Computed values

* barium strontium bromide Ba2SrBr6 (P-62m): vdW-DF3-opt1 incompressibility 36 GPa
* LaRhSiN (P4/nmm): HSE incompressibility 162 GPa
* VCuAl2 (P4/mmm): GGA-PBEsol incompressibility 145 GPa
* Hf-Cu-Zn compound Hf4CuZn (P4/mmm): GGA-PBEsol incompressibility 123 GPa
* AlGa3N2P2 (Amm2): PET-OMAD-S (machine-learned potential) incompressibility 116 GPa
* RbKCl2 (Fm-3m): PET-MAD-S 1.6 (machine-learned potential) incompressibility 20 GPa [lab value: K0.5Rb0.5Cl (alloy, rock salt, Fm-3m): bulk modulus 16.9 GPa (300 K, adiabatic, from single-crystal constants, resonance)]
* iridium palladium silicide IrPdSi2 (Pmc2_1): PET-OMat-S (machine-learned potential) incompressibility 177 GPa
* FrCs3At4 (Im-3m): HSE incompressibility 10 GPa
* vanadium molybdenum silicide V3MoSi2 (Fmm2): GGA-PBEsol incompressibility 215 GPa
* zirconium titanium niobium nitride ZrTiNb2N4 (Pmmm): GGA-PBEsol incompressibility 305 GPa
* Ba-Zn-Cd compound BaZnCd (C2/m): GGA-PBEsol incompressibility 33 GPa
* Cu2ScYO2Se2 (P4mm): SevenNet-0+D3(BJ) (machine-learned potential) incompressibility 106 GPa
* D022 Ni3Mo (I4/mmm): HSE incompressibility 258 GPa
* hafnium ruthenium nitride Hf2RuN (Immm): PET-OMat-S (machine-learned potential) incompressibility 155 GPa
* barium ruthenium fluoride BaRuF6 (R-3m): GGA-PBEsol incompressibility 55 GPa
* MgZn4S5 (I-4): LDA incompressibility 86 GPa
* barium strontium magnesium telluride BaSr2MgTe4 (Cmmm): GGA-PBEsol incompressibility 37 GPa
* Mg-Pt-Cu compound Mg2Pt5Cu (I4/mmm): EAM (force field) incompressibility 198 GPa
* Ni5GeGa (P4/mmm): PET-OMat-S (machine-learned potential) incompressibility 158 GPa
* In5PSb4 (R3m): MACE-MPA-0 (machine-learned potential) incompressibility 44 GPa
* Lu-Zr-Zn compound LuZrZn6 (P-6m2): MACE-MPA-0 (machine-learned potential) (remark: doubtful: the cell is unstable against strain in DFT) incompressibility 77 GPa
* CaSrNI (P-3m1): AM05 incompressibility 48 GPa
* V-Ag compound V2Ag (Fmmm): GGA-PBEsol incompressibility 162 GPa
* radium zinc tungsten oxide Ra2ZnWO6 (Fm-3m): HSE incompressibility 132 GPa
* ZnGaSn (Fmmm): PET-OMat-S (machine-learned potential) (remark: doubtful: it relaxed to a cell whose proportions differ from the given one's by over 8%) incompressibility 53 GPa
* Ti-Nb-Mo compound TiNbMo4 (F-43m): GGA-PBEsol incompressibility 224 GPa
* CrCo2 (P63/mmc): SG4 incompressibility 275 GPa
* barium strontium tin oxide Ba2SrSnO (P4/mmm): r²SCAN incompressibility 43 GPa
* WGeSi (I4mm): HISS incompressibility 233 GPa
* La-Pd-Ga compound La2PdGa (P4/mmm): PET-OMat-S (machine-learned potential) incompressibility 58 GPa
* Au-Ag-Zn compound AuAg2Zn (P4/mmm): PET-OMAD-S (machine-learned potential) incompressibility 121 GPa
* lithium copper titanium selenide LiCu3TiSe4 (P-43m): GGA-PBEsol incompressibility 52 GPa